Simulation summary

At the PET-MAD-S 1.6 (machine-learned potential) level, Al7P3As3Sb [R3m] shows an elastic stiffness c44 of 35.95 GPa, an isotropic Poisson ratio (VRH) of 0.260, an empirical Vickers hardness estimate of 5.971 GPa, a polycrystalline longitudinal sound velocity of 6.097 km/s, a transverse elastic wave velocity in the polycrystal of 3.471 km/s and a Θ$_D$ (elastic) of 405.6 K.

At the PET-MAD-S 1.6 (machine-learned potential) level, Mg$_2$Y$_2$ZnAu$_3$ [I4mm] shows an elastic stiffness c44 of 32.39 GPa, an isotropic Poisson ratio (VRH) of 0.331, a polycrystalline longitudinal sound velocity of 3.442 km/s, a transverse elastic wave velocity in the polycrystal of 1.731 km/s and a Θ$_D$ (elastic) of 211.5 K.

According to PET-OMat-S (machine-learned potential), Sc$_2$Au$_3$Ag [P4mm] has an elastic stiffness c44 of 54.06 GPa and an isotropic Poisson ratio (VRH) of 0.314.

According to PET-OMat-S+D3(BJ) (machine-learned potential), RbKAg$_2$Se$_2$ [P$\bar{3}$m1] has an elastic stiffness c44 of 14.84 GPa, an isotropic Poisson ratio (VRH) of 0.256, a polycrystalline longitudinal sound velocity of 3.318 km/s, a transverse elastic wave velocity in the polycrystal of 1.901 km/s and a Θ$_D$ (elastic) of 207.4 K.

At the MACE-MPA-0 (machine-learned potential) level, ScTaO$_4$ [I$\bar{4}$m2] shows an elastic stiffness c44 of 40.73 GPa, an isotropic Poisson ratio (VRH) of 0.349, a polycrystalline longitudinal sound velocity of 6.346 km/s, a transverse elastic wave velocity in the polycrystal of 3.058 km/s and a Θ$_D$ (elastic) of 429.7 K.

According to GGA-PBEsol, Cs3K3TeS2Se3 [R3] has an elastic stiffness c44 of 8.20 GPa, a highest zone-center phonon frequency of the computed cell of 369.6 1/cm, an isotropic Poisson ratio (VRH) of 0.298, a polycrystalline longitudinal sound velocity of 2.694 km/s, a transverse elastic wave velocity in the polycrystal of 1.446 km/s and a Θ$_D$ (elastic) of 142.4 K.

According to PET-OMAD-S (machine-learned potential), ZrSiC$_2$ [P3m1] has an elastic stiffness c44 of 31.02 GPa, an isotropic Poisson ratio (VRH) of 0.348, a polycrystalline longitudinal sound velocity of 7.126 km/s, a transverse elastic wave velocity in the polycrystal of 3.444 km/s and a Θ$_D$ (elastic) of 487.4 K.

At the EAM (force field) level, Fe$_2$Pd$_3$Cu [P4/mmm] shows an elastic stiffness c44 of 79.26 GPa, an isotropic Poisson ratio (VRH) of 0.365, a polycrystalline longitudinal sound velocity of 4.792 km/s, a transverse elastic wave velocity in the polycrystal of 2.212 km/s and a Θ$_D$ (elastic) of 312.5 K.

According to PET-MAD-S 1.6 (machine-learned potential), Mg3BN3 [P4/mmm] has an elastic stiffness c44 of 18.16 GPa, an isotropic Poisson ratio (VRH) of 0.314, a polycrystalline longitudinal sound velocity of 8.153 km/s, a transverse elastic wave velocity in the polycrystal of 4.242 km/s and a Θ$_D$ (elastic) of 641.4 K.

At the PET-OMat-S (machine-learned potential) level, ScPtZn [I4mm] shows an elastic stiffness c44 of 44.96 GPa and an isotropic Poisson ratio (VRH) of 0.332.

At the PET-OMAD-S (machine-learned potential) level, AuGeP [R3m] shows an elastic stiffness c44 of 12.02 GPa, an isotropic Poisson ratio (VRH) of 0.327, a polycrystalline longitudinal sound velocity of 3.751 km/s, a transverse elastic wave velocity in the polycrystal of 1.903 km/s and a Θ$_D$ (elastic) of 229.3 K.

According to GGA-PBEsol, SnHgAg2Te4 [I-42m] has an elastic stiffness c44 of 19.48 GPa, an isotropic Poisson ratio (VRH) of 0.366, a polycrystalline longitudinal sound velocity of 3.079 km/s, a transverse elastic wave velocity in the polycrystal of 1.414 km/s and a Θ$_D$ (elastic) of 148.1 K.

According to MACE-MPA-0 (machine-learned potential), C$_3$GeSi$_{10}$ [R3m] has an elastic stiffness c44 of 40.49 GPa, an isotropic Poisson ratio (VRH) of 0.307, an empirical Vickers hardness estimate of 5.679 GPa, a polycrystalline longitudinal sound velocity of 6.918 km/s, a transverse elastic wave velocity in the polycrystal of 3.650 km/s and a Θ$_D$ (elastic) of 478.5 K.

At the MACE-MPA-0 (machine-learned potential) level, LiFeSn2O6 [R3] (remark: not the ground state) shows an elastic stiffness c44 of 57.41 GPa, an isotropic Poisson ratio (VRH) of 0.289, a polycrystalline longitudinal sound velocity of 6.160 km/s, a transverse elastic wave velocity in the polycrystal of 3.356 km/s and a Θ$_D$ (elastic) of 492.5 K.

At the MACE-MPA-0 (machine-learned potential) level, CoAuSn [I4/mmm] shows an elastic stiffness c44 of 13.41 GPa and an isotropic Poisson ratio (VRH) of 0.394.

According to Stillinger-Weber (force field), Cd$_2$Hg$_4$STe$_5$ [P3m1] has an elastic stiffness c44 of 15.41 GPa, an isotropic Poisson ratio (VRH) of 0.331, a polycrystalline longitudinal sound velocity of 3.068 km/s, a transverse elastic wave velocity in the polycrystal of 1.541 km/s and a Θ$_D$ (elastic) of 161.8 K.